Calculated properties

## amorphous HfO2/amorphous SiO2 heterostructure, Hf atom (bonded to 7 O at 2.06 to 2.33 Å; 3.3 Å into the amorphous HfO2 from the interface) in a stack
HSE results
remark: one small model of the interface
hafnium partial atomic charge (IAO scheme, ground state): 1.60 e